Simulation summary

Compound & Symmetry & System & Method & Theoretical bandgap energy [eV] \\
\hline
LaIrAl$_2$ (11$\bar{2}$0) & #160 & film thickness 4.4 Å & vdW-DF & 0.00 \\